Computed values

According to DFT (r2SCAN), Cs2ThMo3O12 [R3] has a calculated minimum direct band gap of 4.52 eV.
According to hybrid DFT (HSE06), tetragonal CdBeTe2 (cadmium beryllium telluride) [I-42d] has a calculated minimum direct band gap of 2.67 eV.
According to hybrid DFT (HSE06), trigonal KLiBe2As2 (potassium lithium beryllium arsenide) [P-3m1] has a calculated minimum direct band gap of 2.33 eV.
At the hybrid DFT (HSE06) level, trigonal BaV3S6I2 [P321] shows a calculated minimum direct band gap of 0.92 eV.
According to hybrid DFT (HSE06), rhombohedral La2GaAlO6 (lanthanum gallium aluminum oxide) [R-3] has a calculated minimum direct band gap of 5.84 eV.
At the hybrid DFT (HSE06) level, full-Heusler Fe2TiGe shows a calculated minimum direct band gap of 1.79 eV.
At the DFT (r2SCAN) level, tetragonal AlPS4 [P-42c] shows a calculated minimum direct band gap of 3.35 eV.
At the r2SCAN+rVV10 level, cubic Cs2NiGeCl6 [Fm-3m] shows a calculated minimum direct band gap of 1.59 eV.
According to hybrid DFT (HSE06), orthorhombic BOF [Pmn21] has a calculated minimum direct band gap of 11.17 eV.
At the hybrid DFT (HSE06) level, tetragonal CeBiNSe2 [P4/nmm] shows a calculated minimum direct band gap of 1.01 eV.
At the r2SCAN+U level, monoclinic Ba3Co3O8 (barium cobalt oxide) [P21] shows a calculated minimum direct band gap of 1.25 eV.
According to PBE0, tetragonal BeP2O6 [P43212] has a calculated minimum direct band gap of 8.70 eV, a D_calc of 2.56 g/cm^3 and a ΔE vs. competing phases of 17 meV/atom.
According to r2SCAN+U, LiCoGeO4 [P4122] has a calculated minimum direct band gap of 3.50 eV.
At the hybrid DFT (HSE06) level, orthorhombic CsSmZnTe3 (cesium samarium zinc telluride) [Cmcm] (remark: 4f levels left out) shows a calculated minimum direct band gap of 2.08 eV.
According to hybrid DFT (HSE06), tetragonal BaBiO2Br [P4/mmm] has a calculated minimum direct band gap of 3.03 eV.
At the hybrid DFT (HSE06) level, rhombohedral ordered Mg0.5Cd0.5Te [R3m] shows a calculated minimum direct band gap of 2.16 eV.
At the hybrid DFT (HSE06) level, Tl2HgSiTe4 [P4/nbm] shows a calculated minimum direct band gap of 0.97 eV.
At the r2SCAN+rVV10 level, CsLuI2Cl2 [C2/c] shows a calculated minimum direct band gap of 4.31 eV.
At the hybrid DFT (HSE06) level, monoclinic C2Cl6 [C2/m] shows a calculated minimum direct band gap of 5.99 eV.
At the hybrid DFT (HSE06) level, rhombohedral Lu2CS [R-3m] shows a calculated minimum direct band gap of 0.86 eV and a D_calc of 9.31 g/cm^3.
At the hybrid DFT (HSE06) level, orthorhombic RbCoO2 (rubidium cobalt oxide) [Cmcm] shows a calculated minimum direct band gap of 3.94 eV.
At the r2SCAN+rVV10 level, trigonal Sr2Zn2O(BO3)2 [P312] shows a calculated minimum direct band gap of 3.31 eV.
According to hybrid DFT (HSE06), monoclinic Ca4Cd2AsP3 [Cm] has a calculated minimum direct band gap of 1.91 eV.
At the r2SCAN+U level, FrFeF3 [C2221] shows a calculated minimum direct band gap of 3.32 eV.